Computed values

Ge3Si5 in Pmm2, neutral Si monovacancy (V(Si)) (next to 2 Ge and 2 Si), biaxially strained by +1.5% in the (001) plane, cell of 32 atoms by PBEsol (remark: doubtful) -> M_tot per cell 0.144 μ_B, highest spin moment of any atom 0.022 μ_B
CoNiCu(11-20) surface in P3m1, slab thickness = 3.7 Å by RPBE (remark: doubtful: it includes the strain energy of another functional's geometry) -> surface energy σ 2.13 J m⁻²